Computed values

AlVO4 (F-43m) by DFT (PBEsol) -> Poisson's ratio νH in the Hill approximation 0.395, polycrystalline longitudinal sound velocity 8.370 km/s, polycrystalline transverse sound velocity 3.494 km/s, Debye temperature ΘD from the average sound velocity 425.8 K